Simulation summary

Within r2SCAN+rVV10, a C atom (bonded to 3 C) of intact adsorbed Ru(EtCp)2 on uncovered (110) face of tungsten (surface coverage 0.88 nm⁻²) (remark: partly dissociated, with a bond stretched by over 18%) is found to have a min. C-C bond distance of 1.40 Å, a longest C–C bond length of 1.49 Å and a height above the topmost non-hydrogen atom of the adsorbate-free surface of 3.2 Å.

Within r2SCAN+rVV10, a C atom (bonded to 4 C) of intact adsorbed tBuCOOH on bare Ru(0001) (coverage 0.99 per nm²) is found to have a min. C-C bond distance of 1.51 Å, a longest C–C bond length of 1.54 Å and a height above the topmost non-hydrogen atom of the adsorbate-free surface of 4.4 Å.

A C atom (in a molecule with no bond to the surface; bonded to 4 C) of intact adsorbed tBuCOOH on amorphous SiO2 with 4.1 OH per nm² (coverage 0.69 per nm²) was studied in r2SCAN+rVV10 (remark: one small patch, and a learned potential made the glass; the surface is metastable, as it has a lower form), where its min. C-C bond distance equals 1.51 Å, its longest C–C bond length equals 1.54 Å and its height above the topmost non-hydrogen atom of the adsorbate-free surface equals 0.0 Å.